Simulation summary

- a-InGaZnO4, O atom (bonded to 1 Ga and 2 Zn; 3.86 Å from the defect) at an O vacancy holding one H (charge +1; as H on metal; the missing O was bonded to 2 Ga and 1 Zn; nearest metals Ga at 1.9 Å, Zn at 2.4 Å, Ga at 2.9 Å, Ga at 3.0 Å and In at 3.5 Å): HSE06 on r2SCAN geometries (remark: such values missed their lab check; a learned potential made the glass) ¹⁷O QCC (C_Q) 5.57 MHz
- dried amorphous SiO2, with strained, exposed Si and 1.4 free OH per nm², surface Si atom (bonded to 4 O, and to O of the adsorbate; 1.5 Å below the adsorbate-free surface's top heavy atom) beside intact adsorbed acetylacetone (enol), coverage 0.69 per nm²: r2SCAN on r2SCAN+rVV10 geometries (remark: one small patch, and a learned potential made the glass; the surface is metastable, as it has a lower form; at best metastable, as a reacted form is lower) ground-state partial charge on Si from Bader analysis 3.24 e, Bader charge of Si with the core hole (hole charge included) 3.37 e